First-principles data

Within PBEsol, a (102) slab of SrCu2Si2 (I4/mmm) is found to have a surface energy γ of 1.16 J/m².
Within r2SCAN with independent particles and HSE06's gap, where absorption reaches 1 per μm, YSc(BO3)2 (R-3) is found to have a photon energy at α = 1 × 10⁴ cm⁻¹ of 6.67 eV.
Sc2Se2S (Fddd) (temperature: 300) was studied in r2SCAN, where its LTC in the direction of easiest heat flow at room temperature from the phonon Boltzmann equation at the r2SCAN level equals 4.44 W/(m·K), its isotope-pure κph at room temperature, averaged over directions (BTE, r2SCAN) equals 4.28 W/(m·K), its r2SCAN BTE 4ph share of heat-carrying phonon scattering at room temperature equals 3.9 %, its phonon mean free path at 50% cumulative lattice thermal conductivity at room temperature (BTE, r2SCAN) equals 48.8 nm, its BTE-calculated LTC along the a axis at room temperature using r2SCAN equals 4.22 W/(m·K) and its b-axis lattice thermal conductivity at room temperature from the Boltzmann transport equation with r2SCAN equals 4.44 W/(m·K).
CaSn3 (Pm-3m) was studied in r2SCAN, harmonic, where its softest optical mode frequency at the Γ point (r2SCAN, negative for an unstable mode) equals -50 cm-1, its r2SCAN frequency of the highest-lying Γ phonon before the LO-TO correction equals 181 cm-1, its DFT (r2SCAN) frequency of the lowest-lying period-doubling lattice mode (imaginary taken as negative) equals 40 cm-1, its r2SCAN most negative phonon frequency (0 if no imaginary modes) equals -50 cm-1 and its highest lattice vibrational frequency from the r2SCAN meta-GGA equals 184 cm-1.
Within r2SCAN, Sc6Fe2Tl (Immm) is found to have a magnetic moment of 0.12 μB/atom.
Within r2SCAN+DMFT at 600 K with a fixed double counting, paramagnetic, from the conductivity under 0.5 eV, Zr6Co16Ge7 (Fm-3m) is found to have an effective plasma frequency ωp from the DMFT optical spectral weight below 0.5 eV of 3.75 eV.
CaBeO2 (P212121) was studied in r2SCAN, where its shear modulus μ equals 62 GPa and its elastic modulus equals 164 GPa.
Within r2SCAN, Dy3Al4 (Immm) (remark: 4f moments left out; the magnetic order is undecided) is found to have a magnetic moment of 0.14 μB/atom.